Formula & Symmetry & Case & Method & Remark & Result \\
\hline
V3C & Cmcm & - & rMS-RPBEl & - & average DOS within approximately ±0.4 eV of the Fermi level 0.536 states/eV per atom \\
RbKPb2I6 & R3 & neutral H interstitial, 30-atom cell, from the pure elements & rMS-RPBEl & doubtful: it includes the strain energy of another functional's geometry & ΔE$_{f}$ 2.45 eV \\
Ca2Ni & Pnma & (010) surface, 5.9 Å film & r²SCAN & - & calculated bandgap 0.00 eV \\
CaAg3Ga3 & P21/m & - & GGA-PBEsol & - & lowest optical phonon frequency at Γ (imaginary shown as negative) 37.60 cm^-1 \\
triclinic TiW$_{7}$O$_{16}$ & P1, No. 1 & - & GGA-PBEsol & - & average DOS within approximately ±0.4 eV of the Fermi level 0.318 states/eV per atom \\
orthorhombic Cu$_{2}$HgGeS$_{2}$Se$_{2}$(110) & Fmm2, No. 42 & slab thickness = 8.4 Å & HSE12 & - & CBM depth below vacuum 5.69 eV \\
Pb5STeSe3 & Imm2 & - & GGA-PBEsol & - & cell volume per atom 28.9 Å³/atom \\
orthorhombic SnSi$_{11}$ & C222, No. 21 & neutral Si vacancy (V$_\text{Si}$) (site 4 of 5), Sn-rich environment, 24 atoms per supercell & AM05 & - & ΔE$_{f}$ 3.23 eV \\
Heusler TiPd$_{2}$Al & - & - & HSE & doubtful: it includes the strain energy of another functional's geometry & E$_{form}$ -0.89 eV/atom \\
orthorhombic InAl$_{3}$AsP$_{3}$ & Pmm2, No. 25 & - & GGA-PBEsol & - & isotropic aggregate V$_{S}$ 3.448 km s⁻¹; Θ$_{D}$ (elastic) 407.0 K \\
hexagonal ScCuIn(11$\bar{2}$0) & P6$_{3}$/mmc, No. 194 & slab thickness = 4.5 Å & r²SCAN & - & ⟨d$_{NN}$⟩ 2.726 Å; height difference between the highest and lowest nuclei in the film 2.835 Å; shortest interatomic distance d$_{min}$ 2.713 Å \\
monoclinic ZrAg$_{5}$(100) & C2/m, No. 12 & slab thickness = 13.1 Å & HISS & - & average DOS within approximately ±0.2 eV of the Fermi level 0.414 states/eV per atom \\
Sr2MgGa3Sn4 & P-4m2 & neutral Sn vacancy (site 3 of 3), 30-atom cell, from the pure elements & HSE & doubtful: it includes the strain energy of another functional's geometry & ΔE$_{f}$ 0.72 eV \\
tetragonal CaTaPd$_{6}$ & P4/mmm, No. 123 & In atom occupying a Pd lattice site (In$_\text{Pd}$) (next to 4 Ca and 8 Pd), sublattice concentration 1/24 & GGA-PBEsol & - & substitution energy E$_{sub}$ -0.13 eV \\
rhombohedral LaH$_{2}$I & R$\bar{3}$m, No. 166 & 2D slab, layer count 1 & rVV10 & - & E$_{vac}$ − E$_{VBM}$ 6.24 eV \\
trigonal Hg$_{2}$Zn$_{2}$SeTe$_{3}$(11$\bar{2}$0) & P3m1, No. 156 & slab thickness = 4.4 Å & r²SCAN+D3(BJ) & - & E$_{vac}$ − E$_{VBM}$ 5.71 eV \\
V3Pd5 & Cmmm & Ti substituting for V (next to 8 Pd and 4 V), 1 in 12 & HSE12s & - & average DOS within approximately ±0.4 eV of the Fermi level 0.713 states/eV per atom \\
monoclinic Na$_{2}$HOBr(010) & P2$_{1}$/m, No. 11 & slab thickness = 7.4 Å & HSE & - & E$_{vac}$ − E$_{VBM}$ 6.85 eV \\
monoclinic Pb$_{4}$Sn$_{4}$Se$_{2}$Te$_{3}$S$_{3}$ & C2/m, No. 12 & - & PET-OMAD-S (machine-learned potential) & doubtful: the cell and its end members may not have kept one structure & enthalpy of mixing ΔH$_{mix}$ from the Cmmm end members Pb$_{2}$Sn$_{2}$SeTe$_{3}$ and Pb$_{2}$Sn$_{2}$SeS$_{3}$ 17.05 meV/atom \\
tetragonal LaTaO$_{4}$(101) & I4$_{1}$/a, No. 88 & slab thickness = 9.7 Å & r²SCAN & - & E$_{vac}$ − E$_{VBM}$ 5.49 eV \\
cubic DyAgCu$_{4}$ & F$\bar{4}$3m, No. 216 & Fe atom occupying a Cu lattice site (Fe$_\text{Cu}$), sublattice concentration 1/16 & SevenNet-0 (machine-learned potential) & - & substitution energy E$_{sub}$ 0.84 eV \\
monoclinic AgGaSTe(010) & Cc, No. 9 & slab thickness = 12.7 Å & mBEEF & - & CBM depth below vacuum 4.15 eV \\
hexagonal NbCrGaC(11$\bar{2}$0) & P6$_{3}$mc, No. 186 & slab thickness = 7.5 Å & HSE & - & calculated bandgap 0.00 eV \\
TiTaO4 & Cmm2 & Pt substituting for Ti (site 2 of 3), 1 in 6 & r²SCAN & - & substitution energy E$_{sub}$ 6.67 eV \\
WPd3 & Pmmn & (100) surface, 4.5 Å film & PBEsol+DMFT & - & largest persistent d-electron local moment in the paramagnet 0.020 μ_B; largest instantaneous d-shell moment m$_{inst}$ 0.802 μ_B; quasiparticle mass enhancement 1.027 \\
tetragonal MgMo$_{4}$Ir$_{5}$ & P4/mmm, No. 123 & neutral Ir vacancy (V$_\text{Ir}$) (site 3 of 3), 40-atom supercell, referenced to the pure elements & r²SCAN+SOC & doubtful: it includes the strain energy of another functional's geometry & ΔE$_{f}$ 3.38 eV \\
orthorhombic BaMg$_{2}$O$_{3}$ & Immm, No. 71 & - & OFR2 & - & calculated minimum direct energy gap 3.511 eV \\
hexagonal BaPdP & P$\bar{6}$m2, No. 187 & - & PET-MAD-S 1.6 (machine-learned potential) & - & cell volume per atom 24.2 Å³/atom \\
HfCoSi & Pnma & Ag substituting for Hf, 1 in 8 & SevenNet-l3i5 (machine-learned potential) & - & substitution energy E$_{sub}$ 2.32 eV \\
tetragonal Mg$_{5}$LaY$_{2}$ & I4/mmm, No. 139 & neutral B interstitial (B$_\text{i}$), 40-atom supercell, referenced to the pure elements & GGA-PBEsol & - & ΔE$_{f}$ 0.37 eV \\
B2 RuSi & - & Fe atom occupying a Si lattice site (Fe$_\text{Si}$), sublattice concentration 1/16 & LDA & doubtful: it includes the strain energy of another functional's geometry & substitution energy E$_{sub}$ 1.60 eV \\
tetragonal PbFAt & P4/nmm, No. 129 & 2D slab, N = 2 layers & rSCAN & - & E$_{vac}$ − E$_{VBM}$ 6.22 eV \\